Computed values

* InAs/GaAsSb (75% Sb) on InP(001): HSE06+SOC conduction band discontinuity ΔE_c (positive if higher in GaAs₀.₂₅Sb₀.₇₅) 0.790 eV, valence band discontinuity ΔE_v (positive if higher in InAs) -0.475 eV, theoretical bandgap of InAs 0.319 eV, theoretical bandgap of GaAs₀.₂₅Sb₀.₇₅ 0.634 eV
* GaAsSb (75% Sb)/AlAs on In₀.₂₉₆Ga₀.₇₀₄As(110): HSE06+SOC conduction band discontinuity ΔE_c (positive if higher in AlAs) 0.0697 eV, valence band discontinuity ΔE_v (positive if higher in GaAs₀.₂₅Sb₀.₇₅) 1.37 eV, theoretical bandgap of GaAs₀.₂₅Sb₀.₇₅ 0.465 eV, theoretical bandgap of AlAs 1.90 eV
* GaAsSb (87.5% Sb)/AlAs on Al₀.₄₃₇₅Ga₀.₅₆₂₅As₀.₆₂₅Sb₀.₃₇₅(110): HSE06+SOC conduction band discontinuity ΔE_c (positive if higher in AlAs) 0.0866 eV, valence band discontinuity ΔE_v (positive if higher in GaAs₀.₁₂₅Sb₀.₈₇₅) 1.38 eV, theoretical bandgap of GaAs₀.₁₂₅Sb₀.₈₇₅ 0.378 eV, theoretical bandgap of AlAs 1.85 eV
* InAs/In₀.₃₇₅Al₀.₆₂₅As₀.₁₂₅Sb₀.₈₇₅ on In₀.₈₇₅Al₀.₁₂₅As(001): HSE06+SOC conduction band discontinuity ΔE_c (positive if higher in In₀.₃₇₅Al₀.₆₂₅As₀.₁₂₅Sb₀.₈₇₅) 1.32 eV, valence band discontinuity ΔE_v (positive if higher in InAs) -0.442 eV, theoretical bandgap of InAs 0.308 eV, theoretical bandgap of In₀.₃₇₅Al₀.₆₂₅As₀.₁₂₅Sb₀.₈₇₅ 1.18 eV
* InAs/In₀.₁₂₅Al₀.₄₃₇₅Ga₀.₄₃₇₅As₀.₁₈₇₅Sb₀.₈₁₂₅ on InP(001): HSE06+SOC conduction band discontinuity ΔE_c (positive if higher in In₀.₁₂₅Al₀.₄₃₇₅Ga₀.₄₃₇₅As₀.₁₈₇₅Sb₀.₈₁₂₅) 1.12 eV, valence band discontinuity ΔE_v (positive if higher in InAs) -0.421 eV, theoretical bandgap of InAs 0.319 eV, theoretical bandgap of In₀.₁₂₅Al₀.₄₃₇₅Ga₀.₄₃₇₅As₀.₁₈₇₅Sb₀.₈₁₂₅ 1.02 eV
* InGaAs (87.5% In)/In₀.₂₅Al₀.₇₅As₀.₇₅Sb₀.₂₅ on InP(001): HSE06+SOC conduction band discontinuity ΔE_c (positive if higher in In₀.₂₅Al₀.₇₅As₀.₇₅Sb₀.₂₅) 1.05 eV, valence band discontinuity ΔE_v (positive if higher in In₀.₈₇₅Ga₀.₁₂₅As) 0.169 eV, theoretical bandgap of In₀.₈₇₅Ga₀.₁₂₅As 0.369 eV, theoretical bandgap of In₀.₂₅Al₀.₇₅As₀.₇₅Sb₀.₂₅ 1.59 eV
* Al0.0625Ga0.9375As/In0.1875Al0.8125P on GaAs(001): HSE06+SOC conduction band discontinuity ΔE_c (positive if higher in In₀.₁₈₇₅Al₀.₈₁₂₅P) -0.171 eV, valence band discontinuity ΔE_v (positive if higher in Al₀.₀₆₂₅Ga₀.₉₃₇₅As) 0.836 eV, theoretical bandgap of Al₀.₀₆₂₅Ga₀.₉₃₇₅As 1.37 eV, theoretical bandgap of In₀.₁₈₇₅Al₀.₈₁₂₅P 2.04 eV
* Ge/Si on Si₀.₇₅Ge₀.₂₅(001): HSE06+SOC conduction band discontinuity ΔE_c (positive if higher in Si) -0.548 eV, valence band discontinuity ΔE_v (positive if higher in Ge) 0.926 eV, theoretical bandgap of Ge 0.583 eV, theoretical bandgap of Si 0.961 eV; vs measured: the interface of Ge with Si (amorphous): conduction band offset = 0.5 eV (Si's edge is the higher, film, a-Si/a-Ge, from optical gaps and measured zero valence offset); the interface of Si with Ge: valence band offset = 0.83 eV (Ge's edge is the higher, (100) face, pseudomorphic, strained Ge on Si substrate, X-ray photoelectron spectroscopy)
* InGaAs (87.5% In)/In₀.₆₂₅Al₀.₃₁₂₅Ga₀.₀₆₂₅As on In₀.₇₅Al₀.₂₅As(001): HSE06+SOC conduction band discontinuity ΔE_c (positive if higher in In₀.₆₂₅Al₀.₃₁₂₅Ga₀.₀₆₂₅As) 0.401 eV, valence band discontinuity ΔE_v (positive if higher in In₀.₈₇₅Ga₀.₁₂₅As) 0.169 eV, theoretical bandgap of In₀.₈₇₅Ga₀.₁₂₅As 0.353 eV, theoretical bandgap of In₀.₆₂₅Al₀.₃₁₂₅Ga₀.₀₆₂₅As 0.924 eV
* InGaAs (50% In)/InAsP (75% P) on InAs₀.₂₅P₀.₇₅(001): HSE06+SOC conduction band discontinuity ΔE_c (positive if higher in InAs₀.₂₅P₀.₇₅) 0.200 eV, valence band discontinuity ΔE_v (positive if higher in In₀.₅Ga₀.₅As) 0.327 eV, theoretical bandgap of In₀.₅Ga₀.₅As 0.555 eV, theoretical bandgap of InAs₀.₂₅P₀.₇₅ 1.08 eV
* In0.375Ga0.625N/In0.1875Al0.8125N on Mg0.125Zn0.875O(0001): HSE06+SOC conduction band discontinuity ΔE_c (positive if higher in In₀.₁₈₇₅Al₀.₈₁₂₅N) 1.25 eV, theoretical bandgap of In₀.₃₇₅Ga₀.₆₂₅N 1.88 eV
* InGaAs (75% In)/InAlP (87.5% In) on AlAs₀.₂₅Sb₀.₇₅(001): HSE06+SOC conduction band discontinuity ΔE_c (positive if higher in In₀.₈₇₅Al₀.₁₂₅P) 0.614 eV, valence band discontinuity ΔE_v (positive if higher in In₀.₇₅Ga₀.₂₅As) 0.319 eV, theoretical bandgap of In₀.₇₅Ga₀.₂₅As 0.319 eV, theoretical bandgap of In₀.₈₇₅Al₀.₁₂₅P 1.25 eV